crystal & space group & system & lab value & theory & remark & EA [eV] \\
\hline
Ba2ZnGe2O7 & P-421m & (100) surface, ending in O over Ba, from the bulk band edges & - & hybrid DFT (HSE06) & - & 2.56 \\
orthorhombic Cs2ReO3Cl3 (100) surface & Pnma, no. 62 & outermost layer Cs, subsurface O, from the bulk band edges & - & hybrid DFT (HSE06) & - & 3.28 \\
cubic ordered ZnTe0.75Se0.25 (100) surface & P-43m, no. 215 & outermost layer a half-occupied layer of Zn, subsurface TeSe, from the bulk band edges & - & hybrid DFT (HSE06) & - & 3.43 \\
C40 CrSi2 & P6222 & (10-11) surface, ending in half a plane of Si over Si, from the bulk band edges & - & hybrid DFT (HSE06) & - & 3.27 \\
monoclinic LiBH4·H2O (010) surface & P21/c, no. 14 & outermost layer 2 H, subsurface O, from the bulk band edges & - & hybrid DFT (HSE06) & - & 0.21 \\
hexagonal ordered W0.25Mo0.75S2 (0001) surface & P-6m2, no. 187 & outermost layer S, subsurface Mo, S, S, Mo, S, S and Mo, from the bulk band edges & - & hybrid DFT (HSE06) & - & 4.23 \\
Hf7ZrO16 & I-4m2 & (101) surface, ending in 2 O over 2 O and Hf3Zr, from the bulk band edges & - & DFT (r2SCAN) & - & 2.42 \\
ullmannite-type IrSbSe & P213 & (110) surface, ending in Se over Ir2SbSe, from the bulk band edges & - & hybrid DFT (HSE06) & - & 3.68 \\
triclinic CuSb6O8(SO4)2 (010) surface & P-1, no. 2 & outermost layer 2 O, subsurface Sb, from the bulk band edges & - & r²SCAN+rVV10 & - & 5.52 \\
monoclinic ordered BeGeAs0.5P1.5 (11-1) surface & C2, no. 5 & outermost layer P, subsurface BeGe, from the bulk band edges & - & hybrid DFT (HSE06) & - & 4.23 \\
monoclinic rubidium chlorochromate (RbCrO3Cl) & P21/c, no. 14 & (100) slab, outermost layer O, subsurface Rb, from the bulk band edges & - & hybrid DFT (HSE06) & - & 4.14 \\
Tb2Ti2O5S2 & I4/mmm & (001) surface, ending in S over Tb, from the bulk band edges & - & DFT (r2SCAN) & 4f levels left out & 5.40 \\
Ba2GeAs2 & P21/c & (11-1) surface, ending in As over Ba, from the bulk band edges & - & hybrid DFT (HSE06) & - & 2.28 \\
monoclinic barium dititanate (BaTi2O5) & C2, no. 5 & (001) slab, outermost layer a half-occupied layer of Ba, subsurface O, from the bulk band edges & - & hybrid DFT (HSE06) & - & 1.60 \\
Ca4(CN2)N2 & Pnma & (102) surface, ending in N (out of CaN2) over C (out of CaC), Ca (out of CaC), CaN, CaCN2, CaN (out of CaN2) and N, from the bulk band edges & - & DFT (r2SCAN) & - & 1.61 \\
monoclinic AgZrO(AsO4) & C2/c, no. 15 & (11-1) slab, outermost layer Ag, subsurface O, from the bulk band edges & - & DFT (r2SCAN) & - & 4.50 \\
SrGe2 & Pnma & (101) surface, ending in Ge over 3 Ge, from the bulk band edges & - & DFT (r2SCAN) & - & 3.32 \\
moganite (SiO2) & C2/c & (001) surface, ending in O over Si, from the bulk band edges & SiO2 (amorphous): electron affinity 0.9 eV (300 K, approximate) & DFT (r2SCAN) & - & 3.12 \\
orthorhombic CaScO(BO3) & Pnma, no. 62 & (010) slab, outermost layer a half-occupied layer of CaScO(BO3), subsurface CaScO(BO3), from the bulk band edges & - & hybrid DFT (HSE06) & - & -0.01 \\
cubic titanium vanadium oxide TiV2O4 (100) surface & Fd-3m, no. 227 & outermost layer Ti, subsurface V2O4, from the bulk band edges & - & r²SCAN+U & - & 2.20 \\
Ag2In2Te3S & C2 & (110) surface, ending in Ag over Te, from the bulk band edges & - & r²SCAN+rVV10 & - & 4.56 \\
Ge3Si & P-4m2 & (101) surface, ending in GeSi over 2 Ge, from the bulk band edges & - & DFT (r2SCAN) & - & 4.42 \\
LiSrBO3 & P21/c & (010) surface, ending in O over Li, from the bulk band edges & - & DFT (r2SCAN) & - & 0.58 \\
monoclinic BiCrO4F (001) surface & C2/m, no. 12 & outermost layer O, subsurface CrO, from the bulk band edges & - & hybrid DFT (HSE06) & - & 5.78 \\